Calculated properties

compound & space group & system & expt. & theory & result \\
\hline
Al7Si8 & P-3 & no spin & - & DFT-r2SCAN & average volume per atom 18.3 Å³ per atom \\
B$_4$MnW & R$\bar{3}$m & - & - & DFT-r2SCAN & bulk modulus B$_0$ 237 GPa \\
BaCu$_2$S$_2$ & I4/mmm & - & BaCu2S2 (α, Pnma): band gap 2.3 eV & DFT-r2SCAN & theoretical E$_{gap}$ 0.74 eV \\
Mn$_2$ScSi$_2$ & I4/mmm & - & - & r2SCAN+rVV10 & site magnetic moment (max.) 2.34 μ_B; μ_0M_s 0.00 T; abs((N_↑ − N_↓)/(N_↑ + N_↓)) at E$_F$ 0.00 %; lowest energy among non-FM spin configurations, referenced to FM -29 meV per magnetic atom \\